Simulation summary

formula; space group; functional; remark; maximum local magnetic moment [Bohr magnetons]; saturation magnetization [T]; magnitude of the spin polarisation of the Fermi-level density of states [%]; FM stabilisation energy against the most favourable competing order [meV per magnetic atom]
Ba₅Nb₂O₉; I4/mmm; DFT-r2SCAN; the magnetic order is undecided; 0.31; 0.00; 0.00; -4